DFT results

wurtzite GaN in P63mc, N_Ga center, charge -2, spin 1, about C1 symmetry, nucleus: Ga with 4 N at 1.93 to 1.96 Å, 5.55 Å from the atom with the most spin by hybrid DFT (HSE06) (remark: the state is in doubt; the ground state is unsure; the isotropic part lacks core polarization) → gallium-69 hyperfine parameter along the principal axis of weakest coupling 7.29 MHz, ⁶⁹Ga principal hyperfine coupling constant (second largest in magnitude) 7.45 MHz, gallium-69 hyperfine parameter along the principal axis of strongest coupling 9.03 MHz